First-principles data

Task: estimate the mBJ result for Cs2CdSbH [P21/m].
Answer: median energy of the optical transitions 4.273 eV

Q: What does LDA give for silicon(IV) sulfide (SiS2) [#140]?
A: The median energy of the optical transitions is 6.558 eV.

Task: estimate the rev-vdW-DF2 result for Bi3GaS3Te3 [#6] (+2.4% biaxial strain in the (001) plane, other dimensions held).
Answer: median energy of the optical transitions 2.571 eV, energy relative to the unstrained cell 7.950 meV/atom and mean in-plane stress, positive in tension 1.764 GPa

Task: estimate the r2SCAN result for Ag2HgSiS4 [#31] (-3% biaxial strain in the (001) plane).
Answer: median energy of the optical transitions 5.565 eV, energy relative to the unstrained cell 10.37 meV/atom and mean in-plane stress, positive in tension -2.366 GPa